DFT results

Calculations on PtAs2 in Pnnm with r2SCAN yield a Bader volume averaged over Pt sites of 19.6 Å3 and a Bader volume averaged over As sites of 18.2 Å3. With r²SCAN+rVV10, we obtain for Rb2Li3I5 in C2/m a Bader volume averaged over Rb sites of 29.5 Å3, a Bader volume averaged over Li sites of 4.2 Å3 and a Bader volume averaged over I sites of 56.5 Å3. Calculations on HfTi8 in I4/mmm with r2SCAN yield a Bader volume averaged over Hf sites of 25.8 Å3 and a Bader volume averaged over Ti sites of 16.9 Å3. Calculations on orthorhombic VCrB3 in Cmcm with r2SCAN yield a Bader volume averaged over V sites of 8.8 Å3, a Bader volume averaged over Cr sites of 8.2 Å3 and a Bader volume averaged over B sites of 8.0 Å3. Calculations on triclinic Mg5Zr in P-1 with r2SCAN yield a Bader volume averaged over Mg sites of 15.7 Å3 and a Bader volume averaged over Zr sites of 54.1 Å3. With r2SCAN, we obtain for tetragonal CePt2In7 in I4/mmm a Bader volume averaged over Ce sites of 22.0 Å3, a Bader volume averaged over Pt sites of 25.7 Å3 and a Bader volume averaged over In sites of 22.9 Å3. With r²SCAN+rVV10, we obtain for C7H13IO5 in C2 a Bader volume averaged over C sites of 8.0 Å3, a Bader volume averaged over H sites of 4.6 Å3, a Bader volume averaged over O sites of 15.8 Å3 and a Bader volume averaged over I sites of 48.0 Å3. Calculations on Li3Eu2NbN4 in C2/c with r2SCAN yield a Bader volume averaged over Li sites of 3.2 Å3, a Bader volume averaged over Eu sites of 19.7 Å3, a Bader volume averaged over Nb sites of 12.0 Å3 and a Bader volume averaged over N sites of 19.2 Å3. Calculations on triclinic NaCu3F8 in P-1 with r2SCAN yield a Bader volume averaged over Na sites of 7.9 Å3, a Bader volume averaged over Cu sites of 8.3 Å3 and a Bader volume averaged over F sites of 13.2 Å3. Calculations on Sr3Cu2O5 in Immm with r2SCAN yield a Bader volume averaged over Sr sites of 15.9 Å3, a Bader volume averaged over Cu sites of 12.1 Å3 and a Bader volume averaged over O sites of 13.5 Å3. Calculations on monoclinic Ca11Zn6Sb12 in C2/m with r²SCAN+rVV10 yield a Bader volume averaged over Ca sites of 14.9 Å3, a Bader volume averaged over Zn sites of 18.3 Å3 and a Bader volume averaged over Sb sites of 42.6 Å3. With r2SCAN, we obtain for cubic K4MgU3O12 in Im-3m a Bader volume averaged over K sites of 18.0 Å3, a Bader volume averaged over Mg sites of 5.6 Å3, a Bader volume averaged over U sites of 13.9 Å3 and a Bader volume averaged over O sites of 15.4 Å3.